Relaxed structures from a DFT study of these cases:
- off-center O on Al's site in NiAl (Pm-3m)
- interstitial O in NiAl (Pm-3m)
- off-center O on Ni's site in NiAl (Pm-3m)
- O at a vacancy of Ni near Ni on Al's site in NiAl (Pm-3m)

They can include metastable forms and reference structures, such as a clean host or a free molecule. Learned potentials proposed many of the starting structures, and made any amorphous part.

A periodic cell (Al107Ni108O), relaxed in r2SCAN:
216
Lattice="8.5921 8.5921 8.5921 -8.5921 8.5921 -8.5921 -8.5921 -8.5921 8.5921" pbc="T T T"
Al -7.192 7.281 -7.16
Ni -8.584 5.719 -5.716
Ni -5.767 5.767 -5.734
Ni -5.727 8.582 -5.667
Al -10.021 4.296 -4.281
Al -7.161 4.296 -4.28
Al -4.313 4.313 -4.308
Al -4.301 7.163 -4.282
Al -4.301 10.026 -4.282
Al -7.128 7.123 -4.215
Ni -11.461 2.865 -2.864
Ni -8.594 2.861 -2.85
Ni -5.726 2.866 -2.864
Ni -2.868 5.724 -2.864
Ni -2.865 8.591 -2.851
Ni -2.869 11.457 -2.864
Ni -8.595 5.701 -2.822
Ni -5.713 5.711 -2.826
Ni -5.701 8.591 -2.816
Al -10.038 4.279 -1.412
Al -7.154 4.28 -1.413
Al -4.279 4.279 -1.42
Al -7.151 7.147 -1.4
Al -4.28 7.148 -1.41
Al -4.281 10.03 -1.411
Ni -11.472 0.003 -0.002
Ni -8.592 0 -0.001
Ni -5.718 0.002 -0.003
Ni -11.483 2.838 0.012
Ni -5.712 2.847 0.006
Ni -2.825 2.825 0.006
Ni -8.599 2.851 0.007
Ni -8.595 5.708 0.015
Ni -5.713 5.708 0.018
Ni -2.84 5.705 0.009
Ni -5.711 8.589 0.013
Ni -2.851 8.59 0.008
Ni 0 8.592 -0.001
Ni -2.848 11.469 0.006
Al -12.923 -1.4 1.432
Al -10.033 -1.421 1.432
Al -7.157 -1.424 1.432
Al -4.285 -1.419 1.432
O -0.094 -0.094 1.432
Al -12.962 1.404 1.432
Al -10.037 1.421 1.432
Al -7.158 1.425 1.432
Al -4.278 1.419 1.432
Al -1.311 1.4 1.432
Al 1.404 4.223 1.432
Al -10.039 4.277 1.432
Al -7.154 4.277 1.432
Al -4.269 4.269 1.432
Al -1.4 4.262 1.432
Al -4.279 7.147 1.432
Al 1.421 7.147 1.432
Al -7.161 7.157 1.432
Al -1.421 7.151 1.432
Al -4.281 10.03 1.432
Al -1.424 10.027 1.432
Al 1.425 10.026 1.432
Al -1.419 12.9 1.432
Al 1.419 12.907 1.432
Ni -8.595 5.708 2.849
Ni -5.713 5.708 2.846
Ni -8.594 -2.851 2.856
Ni -11.479 -2.84 2.855
Ni -5.715 -2.848 2.858
Ni -2.84 -2.84 2.876
Ni -11.472 0.003 2.867
Ni -8.592 0 2.865
Ni -5.718 0.002 2.868
Ni -2.873 0.008 2.877
Ni -11.483 2.838 2.852
Ni -5.712 2.847 2.858
Ni -2.825 2.825 2.859
Ni 2.835 2.835 2.857
Ni -8.599 2.851 2.857
Ni -0.01 2.865 2.925
Ni -2.84 5.705 2.855
Ni 0.003 5.713 2.867
Ni 2.838 5.702 2.852
Ni -5.711 8.589 2.851
Ni -2.851 8.59 2.856
Ni 0 8.592 2.865
Ni 2.851 8.586 2.857
Ni -2.848 11.469 2.858
Ni 0.002 11.466 2.868
Ni 2.847 11.472 2.858
Ni 0.041 0.041 3.295
Al -4.283 -4.283 4.286
Al -10.03 -1.428 4.295
Al -7.158 -1.429 4.296
Al -4.296 -1.429 4.311
Al -10.031 1.427 4.295
Al -7.158 1.428 4.296
Al -4.296 1.431 4.312
Al -10.038 4.279 4.276
Al -7.154 4.28 4.277
Al -4.279 4.279 4.284
Al -1.429 4.291 4.31
Al 1.434 4.291 4.31
Al 4.276 4.276 4.28
Al -7.151 7.147 4.264
Al -4.28 7.148 4.274
Al -1.428 7.154 4.295
Al 1.427 7.153 4.295
Al -4.281 10.03 4.275
Al -1.429 10.026 4.296
Al 1.428 10.026 4.296
Al -1.456 -1.456 4.363
Al -1.469 1.464 4.377
Al 1.484 1.484 4.367
Ni -8.594 -2.865 5.716
Ni -5.727 -2.869 5.728
Ni -8.593 -0.001 5.728
Ni -5.731 -0.002 5.742
Ni -8.594 2.861 5.714
Ni -5.726 2.866 5.728
Ni -8.595 5.701 5.686
Ni -5.713 5.711 5.69
Ni -2.868 5.724 5.728
Ni -0.001 5.727 5.741
Ni 2.865 5.723 5.728
Ni -5.701 8.591 5.68
Ni -2.865 8.591 5.716
Ni -0.001 8.591 5.728
Ni 2.861 8.59 5.714
Ni -2.877 -2.877 5.761
Ni -2.892 -0.003 5.77
Ni 0.005 0.005 5.783
Ni -2.881 2.879 5.766
Ni -0.001 2.891 5.776
Ni 2.883 2.883 5.772
Al -10.021 -4.301 7.146
Al -7.158 -4.301 7.146
Al -10.021 4.296 7.146
Al -7.161 4.296 7.144
Al -7.128 7.123 7.079
Al -4.301 7.163 7.146
Al 4.296 7.163 7.146
Al -4.301 10.026 7.146
Al 4.296 10.023 7.144
Al -4.316 -4.316 7.177
Al -10.02 -1.438 7.161
Al -7.165 -1.439 7.161
Al -4.313 -1.446 7.18
Al -1.443 -1.443 7.188
Al -10.021 1.434 7.16
Al -7.164 1.434 7.161
Al -4.312 1.438 7.179
Al -1.445 1.441 7.192
Al 1.443 1.443 7.192
Al -4.313 4.313 7.172
Al -1.445 4.312 7.182
Al 1.438 4.311 7.181
Al 4.309 4.309 7.17
Al -1.438 7.164 7.161
Al 1.434 7.164 7.16
Al -1.439 10.019 7.161
Al 1.434 10.02 7.161
Ni -8.602 -5.727 8.531
Ni -5.727 8.582 8.531
Ni -5.758 -5.758 8.599
Ni -8.589 -2.88 8.59
Ni -5.754 -2.89 8.604
Ni -2.882 -2.882 8.607
Ni -5.741 -0.006 8.599
Ni -2.884 -0.003 8.607
Ni -0.001 -0.001 8.571
Ni -8.59 2.874 8.589
Ni -5.745 2.88 8.598
Ni -2.885 2.88 8.61
Ni -0.003 2.881 8.605
Ni 2.879 2.879 8.611
Ni -8.584 5.719 8.58
Ni -0.002 5.741 8.6
Ni 2.877 5.744 8.598
Ni -5.767 5.767 8.598
Ni -2.887 5.752 8.602
Ni 5.752 5.752 8.58
Ni 5.719 8.6 8.58
Al -4.324 -4.324 10.024
Al -4.315 -1.447 10.024
Al -1.434 -1.434 10.024
Al -4.315 1.438 10.024
Al -1.435 1.431 10.024
Al 1.431 1.431 10.024
Al -4.323 4.323 10.024
Al -1.445 4.313 10.024
Al 1.438 4.311 10.024
Al 4.318 4.318 10.024
Al 7.153 7.153 10.024
Ni -2.882 -2.882 11.441
Ni -2.884 -0.003 11.442
Ni -2.885 2.88 11.438
Ni -0.003 2.881 11.443
Ni 2.879 2.879 11.437
Ni -0.001 -0.001 11.478
Al -4.313 -1.446 12.868
Al -1.443 -1.443 12.86
Al -4.312 1.438 12.869
Al -1.445 1.441 12.856
Al 1.443 1.443 12.857
Al -1.445 4.312 12.866
Al 1.438 4.311 12.867
Ni -2.877 -2.877 14.288
Ni -2.892 -0.003 14.278
Ni 0.005 0.005 14.265
Ni -2.881 2.879 14.283
Ni -0.001 2.891 14.273
Ni 2.883 2.883 14.276
Al -1.456 -1.456 15.685
Al -1.469 1.464 15.671
Al 1.484 1.484 15.681
Ni 0.041 0.041 16.753

A periodic cell (Al107Ni108O), relaxed in r2SCAN:
216
Lattice="8.5921 8.5921 8.5921 -8.5921 8.5921 -8.5921 -8.5921 -8.5921 8.5921" pbc="T T T"
Al -9.991 7.19 -7.121
Al -7.183 7.29 -7.121
Ni -7.187 9.983 -7.119
Ni -11.438 5.73 -5.724
Ni -5.747 5.749 -5.739
Ni -5.722 11.46 -5.722
Al -7.183 9.985 -4.426
Al -10.025 4.293 -4.294
Al -7.144 4.29 -4.288
Al -9.977 7.199 -4.335
Al -7.157 7.17 -4.306
Al -4.297 12.883 -4.298
Ni -14.325 2.857 -2.858
Ni -11.456 2.866 -2.864
Ni -8.592 2.866 -2.864
Ni -5.719 2.861 -2.857
Ni -5.716 5.724 -2.86
Ni -8.587 5.757 -2.892
Ni -5.747 8.603 -2.885
Ni -5.737 11.438 -2.883
Ni -8.575 8.596 -2.802
Al -15.744 1.431 -1.383
Al -12.886 1.431 -1.431
Al -10.027 1.436 -1.434
Al -7.163 1.436 -1.436
Al -4.287 1.432 -1.424
Al -12.89 4.292 -1.428
Al -10.023 4.304 -1.44
Al -7.162 4.303 -1.439
Al -4.28 4.283 -1.419
Al -1.425 4.282 -1.418
Al -7.144 7.152 -1.426
Al -4.295 7.163 -1.437
Al -1.429 7.156 -1.425
Al -7.146 10.029 -1.433
Al -4.295 10.024 -1.438
Al -1.429 10.028 -1.426
Al -4.296 12.886 -1.434
Al -1.423 12.903 -1.417
Ni -11.457 0.006 0.004
Ni -2.827 0.011 0.022
Ni -2.823 2.824 0.04
Ni -14.32 2.861 0.003
Ni -11.459 2.86 0.004
Ni -8.597 2.868 -0.004
Ni -5.737 2.87 -0.006
Ni -8.592 5.728 -0.002
Ni -5.719 5.721 0.003
Ni -2.862 5.727 0.002
Ni 0.007 5.722 0.008
Ni -8.586 8.592 -0.019
Ni -5.72 8.594 -0.002
Ni -2.863 8.594 0
Ni 0.002 8.588 0.003
Ni -5.725 11.456 -0.002
Ni -2.863 11.459 0.001
Ni 0.003 11.463 0.005
Ni 0.019 14.361 0.046
Al -10.021 -1.431 1.432
Al -12.939 1.431 1.433
Al -10.028 1.43 1.434
Al -7.166 1.434 1.43
Al -4.319 1.458 1.406
Al -12.886 4.295 1.433
Al -10.027 4.298 1.428
Al -7.163 4.3 1.428
Al -4.287 4.288 1.432
Al -1.431 4.302 1.432
Al -7.157 7.16 1.431
Al -4.294 7.16 1.431
Al -1.43 7.161 1.436
Al 1.433 7.155 1.436
Al -7.159 10.021 1.431
Al -4.294 10.026 1.432
Al -1.429 10.025 1.435
Al 1.433 10.025 1.435
Al -1.433 12.886 1.432
Al -1.229 1.369 1.495
Ni -14.262 -0.023 2.887
Ni -11.472 0.004 2.86
Ni -8.58 0.001 2.863
Ni -5.718 0.001 2.863
Ni -3.148 0.003 2.861
O -1.188 -0.009 2.873
Ni -2.827 2.842 2.853
Ni -11.457 2.86 2.858
Ni -8.598 2.87 2.861
Ni -5.74 2.879 2.861
Ni -0.009 2.96 2.892
Ni -8.593 5.727 2.861
Ni -5.725 5.725 2.861
Ni -2.868 5.727 2.865
Ni 0.008 5.715 2.864
Ni -8.588 8.592 2.866
Ni -5.724 8.593 2.867
Ni -2.867 8.595 2.864
Ni 0.005 8.591 2.865
Ni -2.867 11.462 2.865
Ni 0.006 11.475 2.864
Ni 0.017 14.258 2.86
Al -12.887 -4.291 4.293
Al -7.164 -4.302 4.301
Al -4.299 -4.297 4.299
Al -4.325 -1.458 4.322
Al -12.876 -1.44 4.304
Al -10.022 -1.429 4.293
Al -7.165 -1.433 4.297
Al -12.876 1.437 4.304
Al -10.021 1.432 4.295
Al -7.165 1.435 4.298
Al -1.399 1.393 4.266
Al -4.325 1.459 4.324
Al -10.027 4.297 4.295
Al -7.163 4.299 4.297
Al -4.29 4.289 4.291
Al -1.436 4.302 4.302
Al 1.448 4.307 4.307
Al -7.158 7.159 4.294
Al -4.296 7.161 4.298
Al -1.429 7.161 4.293
Al 1.435 7.162 4.297
Al 4.297 7.159 4.296
Al -7.159 10.021 4.301
Al -4.295 10.026 4.297
Al -1.429 10.025 4.293
Al 1.435 10.025 4.296
Ni -8.585 -5.736 5.734
Ni -11.446 -2.872 5.736
Ni -8.598 -2.866 5.73
Ni -5.739 -2.872 5.736
Ni -2.854 -2.85 5.714
Ni -11.443 -0.001 5.735
Ni -8.594 0.001 5.736
Ni -5.745 0 5.746
Ni -2.845 -0.004 5.726
Ni -2.856 2.85 5.717
Ni 0.019 2.818 5.687
Ni -11.444 2.87 5.736
Ni -8.594 2.873 5.735
Ni -5.74 2.874 5.738
Ni -8.592 5.726 5.724
Ni -5.721 5.722 5.722
Ni -2.865 5.728 5.729
Ni 0 5.732 5.731
Ni 2.871 5.734 5.735
Ni 5.728 5.727 5.729
Ni -8.584 8.592 5.741
Ni -5.725 8.597 5.73
Ni -2.861 8.591 5.724
Ni -0.001 8.595 5.729
Ni 2.867 8.595 5.731
Ni 5.724 8.591 5.729
Ni 5.73 11.454 5.729
Al -1.423 4.281 7.145
Al 1.429 4.285 7.147
Al -7.145 7.149 7.149
Al -7.161 -4.3 7.164
Al -7.164 -1.437 7.166
Al -4.299 -1.435 7.161
Al -1.433 -1.434 7.163
Al -7.165 1.437 7.166
Al -4.298 1.431 7.159
Al -1.433 1.432 7.163
Al -7.163 4.309 7.171
Al -4.296 4.298 7.162
Al -4.297 7.162 7.165
Al -1.435 7.161 7.159
Al 1.429 7.16 7.157
Al 4.303 7.165 7.168
Ni -8.601 8.565 8.497
Ni -8.58 -5.73 8.594
Ni -5.733 -2.87 8.599
Ni -2.864 -2.864 8.59
Ni -5.732 -0.001 8.594
Ni -2.867 -0.001 8.586
Ni -5.725 2.866 8.592
Ni -2.863 2.863 8.589
Ni 0.003 2.859 8.586
Ni -5.737 5.747 8.61
Ni -2.852 5.72 8.586
Ni -0.002 5.722 8.583
Ni 2.852 5.719 8.582
Ni 5.737 5.739 8.606
Ni -5.722 8.586 8.588
Ni -0.006 8.595 8.586
Ni 2.852 8.595 8.577
Al -7.152 -4.345 10.025
Al -4.295 -1.433 10.022
Al -1.429 -1.429 10.023
Al -4.294 1.433 10.022
Al -1.429 1.429 10.023
Al -7.146 4.297 10.019
Al -4.295 4.302 10.025
Al -1.429 4.29 10.02
Al 1.428 4.29 10.019
Al 4.294 4.297 10.025
Al 4.267 7.133 9.998
Al -4.284 7.153 10.019
Al 1.427 7.158 10.021
Ni -5.725 -2.866 11.451
Ni -2.861 -2.86 11.457
Ni -5.724 -0.003 11.455
Ni -2.867 0 11.453
Ni -5.72 2.866 11.454
Ni -2.863 2.864 11.454
Ni 0.002 2.861 11.46
Ni 2.86 2.862 11.457
Ni -2.851 5.721 11.457
Ni -0.001 5.721 11.455
Ni 2.847 5.71 11.456
Al -1.429 -1.429 12.887
Al -4.294 1.433 12.888
Al -1.43 1.428 12.887
Al -1.429 4.289 12.893
Al -1.436 -1.438 15.746
Al -1.431 1.432 15.747
